## monoclinic Ca2ZnAsN (P21/m, #11), hole-type charge carriers
HSE06 + SOC results
absolute Seebeck coefficient S(T = 900 K) at doping level N = 1e+18 cm⁻³: 574 uV/K
absolute Seebeck coefficient S(T = 900 K) at doping level N = 1e+19 cm⁻³: 378 uV/K
absolute Seebeck coefficient S(T = 900 K) at doping level N = 1e+20 cm⁻³: 195 uV/K
absolute Seebeck coefficient S(T = 900 K) at doping level N = 1e+21 cm⁻³: 61 uV/K

## rhombohedral MgZnTe2 (magnesium zinc telluride) (R3m, #160), hole-type charge carriers
HSE06 + SOC results
absolute Seebeck coefficient S(T = 900 K) at doping level N = 1e+18 cm⁻³: 645 uV/K
absolute Seebeck coefficient S(T = 900 K) at doping level N = 1e+19 cm⁻³: 447 uV/K
absolute Seebeck coefficient S(T = 900 K) at doping level N = 1e+20 cm⁻³: 256 uV/K
absolute Seebeck coefficient S(T = 900 K) at doping level N = 1e+21 cm⁻³: 99 uV/K

## tetragonal Ba2Ca2BiPO (I4mm, #107), conduction-band electrons
r2SCAN + SOC results
remark: The undoped crystal's own electrons and holes change the coefficient by 10 μV/K or more up to 10¹⁸ per cm³ at 300 K, up to 10¹⁹ at 600 K and up to 10¹⁹ at 900 K, and the second set's often at heavier doping and lower temperature too. Those values hang on the gap, and on giving electrons and holes the same relaxation time. r2SCAN usually makes a gap too narrow. HSE06 gives these bands a gap of 0.37 eV
absolute Seebeck coefficient S(T = 900 K) at doping level N = 1e+18 cm⁻³: -18 uV/K
absolute Seebeck coefficient S(T = 900 K) at doping level N = 1e+19 cm⁻³: -106 uV/K
absolute Seebeck coefficient S(T = 900 K) at doping level N = 1e+20 cm⁻³: -133 uV/K

## Ba2CaIn2As4 (C2/m), holes
r2SCAN + SOC results
remark: The undoped crystal's own electrons and holes change the coefficient by 10 μV/K or more up to 10¹⁹ per cm³ at 600 K and up to 10¹⁹ at 900 K, and the second set's often at heavier doping and lower temperature too. Those values, of which some even have their sign reversed, hang on the gap, and on giving electrons and holes the same relaxation time. r2SCAN usually makes a gap too narrow. HSE06 gives these bands a gap of 0.76 eV
absolute Seebeck coefficient S(T = 900 K) at doping level N = 1e+18 cm⁻³: -90 uV/K
absolute Seebeck coefficient S(T = 900 K) at doping level N = 1e+19 cm⁻³: 159 uV/K
absolute Seebeck coefficient S(T = 900 K) at doping level N = 1e+20 cm⁻³: 294 uV/K
absolute Seebeck coefficient S(T = 900 K) at doping level N = 1e+21 cm⁻³: 115 uV/K

## orthorhombic sodium yttrium borohydride (NaY(BH4)4) (Cmcm, #63), hole-type charge carriers
HSE06 + SOC results
absolute Seebeck coefficient S(T = 900 K) at doping level N = 1e+18 cm⁻³: 821 uV/K
absolute Seebeck coefficient S(T = 900 K) at doping level N = 1e+19 cm⁻³: 622 uV/K
absolute Seebeck coefficient S(T = 900 K) at doping level N = 1e+20 cm⁻³: 424 uV/K
absolute Seebeck coefficient S(T = 900 K) at doping level N = 1e+21 cm⁻³: 224 uV/K

## tetragonal Ba3Hf2Se7 (barium hafnium selenide) (I4/mmm, #139), hole-type charge carriers
r2SCAN + SOC results
remark: The undoped crystal's own electrons and holes change the coefficient by 10 μV/K or more up to 10¹⁸ per cm³ at 600 K and up to 10¹⁹ at 900 K, and the second set's often at heavier doping and lower temperature too. Those values, of which some even have their sign reversed, hang on the gap, and on giving electrons and holes the same relaxation time. r2SCAN usually makes a gap too narrow. HSE06 gives these bands a gap of 0.94 eV
absolute Seebeck coefficient S(T = 900 K) at doping level N = 1e+18 cm⁻³: -277 uV/K
absolute Seebeck coefficient S(T = 900 K) at doping level N = 1e+19 cm⁻³: 168 uV/K
absolute Seebeck coefficient S(T = 900 K) at doping level N = 1e+20 cm⁻³: 341 uV/K
absolute Seebeck coefficient S(T = 900 K) at doping level N = 1e+21 cm⁻³: 179 uV/K

## Dy2O2(CN2) (P-3m1), holes
HSE06 results
absolute Seebeck coefficient S(T = 900 K) at doping level N = 1e+18 cm⁻³: 826 uV/K
absolute Seebeck coefficient S(T = 900 K) at doping level N = 1e+19 cm⁻³: 627 uV/K
absolute Seebeck coefficient S(T = 900 K) at doping level N = 1e+20 cm⁻³: 429 uV/K
absolute Seebeck coefficient S(T = 900 K) at doping level N = 1e+21 cm⁻³: 233 uV/K

## PbFCl-type NdSF, conduction-band electrons
HSE06 results
absolute Seebeck coefficient S(T = 900 K) at doping level N = 1e+18 cm⁻³: -525 uV/K
absolute Seebeck coefficient S(T = 900 K) at doping level N = 1e+19 cm⁻³: -328 uV/K
absolute Seebeck coefficient S(T = 900 K) at doping level N = 1e+20 cm⁻³: -148 uV/K

## monazite-type anhydrous calcium sulfate, conduction-band electrons
HSE06 + SOC results
absolute Seebeck coefficient S(T = 900 K) at doping level N = 1e+18 cm⁻³: -556 uV/K
absolute Seebeck coefficient S(T = 900 K) at doping level N = 1e+19 cm⁻³: -359 uV/K
absolute Seebeck coefficient S(T = 900 K) at doping level N = 1e+20 cm⁻³: -177 uV/K

## double perovskite Sr2CdTeO6, conduction-band electrons
r2SCAN + SOC results
absolute Seebeck coefficient S(T = 900 K) at doping level N = 1e+18 cm⁻³: -524 uV/K
absolute Seebeck coefficient S(T = 900 K) at doping level N = 1e+19 cm⁻³: -328 uV/K
absolute Seebeck coefficient S(T = 900 K) at doping level N = 1e+20 cm⁻³: -148 uV/K

## Ca2ZnO3 (Cmc21), holes
HSE06 + SOC results
absolute Seebeck coefficient S(T = 900 K) at doping level N = 1e+18 cm⁻³: 831 uV/K
absolute Seebeck coefficient S(T = 900 K) at doping level N = 1e+19 cm⁻³: 632 uV/K
absolute Seebeck coefficient S(T = 900 K) at doping level N = 1e+20 cm⁻³: 434 uV/K
absolute Seebeck coefficient S(T = 900 K) at doping level N = 1e+21 cm⁻³: 233 uV/K

## monoclinic LaAl3O6 (lanthanum aluminum oxide) (C2/c, #15), hole-type charge carriers
HSE06 + SOC results
absolute Seebeck coefficient S(T = 900 K) at doping level N = 1e+18 cm⁻³: 780 uV/K
absolute Seebeck coefficient S(T = 900 K) at doping level N = 1e+19 cm⁻³: 582 uV/K
absolute Seebeck coefficient S(T = 900 K) at doping level N = 1e+20 cm⁻³: 384 uV/K
absolute Seebeck coefficient S(T = 900 K) at doping level N = 1e+21 cm⁻³: 191 uV/K

## triclinic NbSbF10 (P-1, #2), conduction-band electrons
r2SCAN + SOC results
remark: The electrons are so heavy that they may hop rather than move in bands, which the calculation assumes
absolute Seebeck coefficient S(T = 900 K) at doping level N = 1e+18 cm⁻³: -801 uV/K
absolute Seebeck coefficient S(T = 900 K) at doping level N = 1e+19 cm⁻³: -602 uV/K
absolute Seebeck coefficient S(T = 900 K) at doping level N = 1e+20 cm⁻³: -403 uV/K
absolute Seebeck coefficient S(T = 900 K) at doping level N = 1e+21 cm⁻³: -198 uV/K

## rock-salt ScN (Fm-3m), electrons
HSE06 + SOC results
absolute Seebeck coefficient S(T = 900 K) at doping level N = 1e+18 cm⁻³: -530 uV/K
absolute Seebeck coefficient S(T = 900 K) at doping level N = 1e+19 cm⁻³: -400 uV/K
absolute Seebeck coefficient S(T = 900 K) at doping level N = 1e+20 cm⁻³: -211 uV/K
absolute Seebeck coefficient S(T = 900 K) at doping level N = 1e+21 cm⁻³: -70 uV/K

## tetragonal holmium tetraboride (HoB4) (P4/mbm, #127), conduction-band electrons
r2SCAN + SOC results
remark: The undoped crystal's own electrons and holes change the coefficient by 10 μV/K or more up to 10²¹ per cm³ at 300 K, up to 10²¹ at 600 K and up to 10²¹ at 900 K, and the second set's often at heavier doping and lower temperature too. Those values, of which some even have their sign reversed, hang on the overlap, and on giving electrons and holes the same relaxation time. r2SCAN can close a real gap
absolute Seebeck coefficient S(T = 900 K) at doping level N = 1e+18 cm⁻³: 2 uV/K
absolute Seebeck coefficient S(T = 900 K) at doping level N = 1e+19 cm⁻³: 2 uV/K
absolute Seebeck coefficient S(T = 900 K) at doping level N = 1e+20 cm⁻³: 1 uV/K
absolute Seebeck coefficient S(T = 900 K) at doping level N = 1e+21 cm⁻³: -8 uV/K

## monoclinic lithium boronitride (Li3BN2) (P21/c, #14), conduction-band electrons
r2SCAN + SOC results
absolute Seebeck coefficient S(T = 900 K) at doping level N = 1e+18 cm⁻³: -667 uV/K
absolute Seebeck coefficient S(T = 900 K) at doping level N = 1e+19 cm⁻³: -469 uV/K
absolute Seebeck coefficient S(T = 900 K) at doping level N = 1e+20 cm⁻³: -275 uV/K
absolute Seebeck coefficient S(T = 900 K) at doping level N = 1e+21 cm⁻³: -110 uV/K

## triclinic PtSi3P2 (P1, #1), hole-type charge carriers
r2SCAN + SOC results
remark: The undoped crystal's own electrons and holes change the coefficient by 10 μV/K or more up to 10¹⁹ per cm³ at 900 K, and the second set's often at heavier doping and lower temperature too. Those values hang on the gap, and on giving electrons and holes the same relaxation time. r2SCAN usually makes a gap too narrow. HSE06 gives these bands a gap of 1.00 eV
absolute Seebeck coefficient S(T = 900 K) at doping level N = 1e+18 cm⁻³: 147 uV/K
absolute Seebeck coefficient S(T = 900 K) at doping level N = 1e+19 cm⁻³: 446 uV/K
absolute Seebeck coefficient S(T = 900 K) at doping level N = 1e+20 cm⁻³: 275 uV/K
absolute Seebeck coefficient S(T = 900 K) at doping level N = 1e+21 cm⁻³: 119 uV/K

## monoclinic Ge5TeSe4 (C2/m, #12), conduction-band electrons
HSE06 + SOC results
absolute Seebeck coefficient S(T = 900 K) at doping level N = 1e+18 cm⁻³: 53 uV/K
absolute Seebeck coefficient S(T = 900 K) at doping level N = 1e+19 cm⁻³: -271 uV/K
absolute Seebeck coefficient S(T = 900 K) at doping level N = 1e+20 cm⁻³: -270 uV/K
absolute Seebeck coefficient S(T = 900 K) at doping level N = 1e+21 cm⁻³: -138 uV/K

## tetragonal Ag2InAlSe4 (silver indium aluminum selenide) (I-4, #82), hole-type charge carriers
HSE06 + SOC results
absolute Seebeck coefficient S(T = 900 K) at doping level N = 1e+18 cm⁻³: 730 uV/K
absolute Seebeck coefficient S(T = 900 K) at doping level N = 1e+19 cm⁻³: 532 uV/K
absolute Seebeck coefficient S(T = 900 K) at doping level N = 1e+20 cm⁻³: 338 uV/K
absolute Seebeck coefficient S(T = 900 K) at doping level N = 1e+21 cm⁻³: 162 uV/K

## xenotime-type holmium(III) arsenate, hole-type charge carriers
r2SCAN + SOC results
absolute Seebeck coefficient S(T = 900 K) at doping level N = 1e+18 cm⁻³: 875 uV/K
absolute Seebeck coefficient S(T = 900 K) at doping level N = 1e+19 cm⁻³: 676 uV/K
absolute Seebeck coefficient S(T = 900 K) at doping level N = 1e+20 cm⁻³: 478 uV/K
absolute Seebeck coefficient S(T = 900 K) at doping level N = 1e+21 cm⁻³: 281 uV/K

## hexagonal Cu3Ta7O19 (copper tantalum oxide) (P63/m, #176), conduction-band electrons
r2SCAN + SOC results
absolute Seebeck coefficient S(T = 900 K) at doping level N = 1e+18 cm⁻³: -680 uV/K
absolute Seebeck coefficient S(T = 900 K) at doping level N = 1e+19 cm⁻³: -487 uV/K
absolute Seebeck coefficient S(T = 900 K) at doping level N = 1e+20 cm⁻³: -289 uV/K
absolute Seebeck coefficient S(T = 900 K) at doping level N = 1e+21 cm⁻³: -95 uV/K

## cubic HfRuIrAl intermetallic (F-43m, #216), conduction-band electrons
r2SCAN + SOC results
remark: The undoped crystal's own electrons and holes change the coefficient by 10 μV/K or more up to 10¹⁹ per cm³ at 300 K, up to 10²⁰ at 600 K and up to 10²⁰ at 900 K, and the second set's often at heavier doping and lower temperature too. Those values hang on the gap, and on giving electrons and holes the same relaxation time. HSE06 gives these bands a gap of 0.49 eV
absolute Seebeck coefficient S(T = 900 K) at doping level N = 1e+18 cm⁻³: -21 uV/K
absolute Seebeck coefficient S(T = 900 K) at doping level N = 1e+19 cm⁻³: -36 uV/K
absolute Seebeck coefficient S(T = 900 K) at doping level N = 1e+20 cm⁻³: -149 uV/K
absolute Seebeck coefficient S(T = 900 K) at doping level N = 1e+21 cm⁻³: -142 uV/K

## orthorhombic RbLi(NH2)2 (Pnma, #62), conduction-band electrons
r2SCAN + SOC results
absolute Seebeck coefficient S(T = 900 K) at doping level N = 1e+18 cm⁻³: -546 uV/K
absolute Seebeck coefficient S(T = 900 K) at doping level N = 1e+19 cm⁻³: -350 uV/K
absolute Seebeck coefficient S(T = 900 K) at doping level N = 1e+20 cm⁻³: -166 uV/K

## β-stannous selenide (Cmcm, #63), hole-type charge carriers
HSE06 + SOC results
absolute Seebeck coefficient S(T = 900 K) at doping level N = 1e+18 cm⁻³: 144 uV/K
absolute Seebeck coefficient S(T = 900 K) at doping level N = 1e+19 cm⁻³: 335 uV/K
absolute Seebeck coefficient S(T = 900 K) at doping level N = 1e+20 cm⁻³: 201 uV/K
absolute Seebeck coefficient S(T = 900 K) at doping level N = 1e+21 cm⁻³: 78 uV/K